Calculated properties

NaCd2F5 [C2/c, no. 15] | DFT (r2SCAN) | density 5.00 g/cc | decomposition energy (negative if stable) 51 meV/atom | cohesive energy per atom 3.51 eV atom⁻¹
Ba2Co2O5 [C2/c, no. 15] | r2SCAN+U | maximum on-site magnetic moment 2.65 Bohr magnetons | magnetisation μ_0M 0.00 T | energy of the lowest non-ferromagnetic order relative to the ferromagnetic state -268.2 meV per magnetic atom
Eu3BrCl5 [P3m1, no. 156] | r2SCAN+rVV10 | net magnetization 2.33 Bohr magnetons per atom
VSbO4 [I4_1md, no. 109] | r2SCAN+rVV10 | E_f -2.14 eV atom⁻¹
CrP2 [C2/m, no. 12] | r2SCAN+rVV10 | E_f -0.39 eV atom⁻¹
FePO4 [I-4, no. 82], start: r²SCAN | spin-polarised G0W0 from r2SCAN (with PBEsol+U's spin-orbit coupling added) | E_g (r²SCAN+G₀W₀+SOC) 5.07 eV | exchange splitting of the conduction band edge from G0W0 on top of r2SCAN including spin-orbit coupling 0.00 eV | energy of the lowest unoccupied d level above the conduction band minimum (G0W0 on r2SCAN, with SOC) 0.00 eV
demicheleite-(Br) (BiSBr) | HSE06 with spin-orbit coupling | HSE06 direct–fundamental gap difference including SOC 0.05 eV | HSE06 energy gap without minus with spin-orbit interaction 0.62 eV
BaFeO3 [C2/m, no. 12] | r2SCAN+U | density 5.96 g/cc [experimental value: BaFeO3 (perovskite type): density 6.303 g/cm³ (X-ray cell volume)]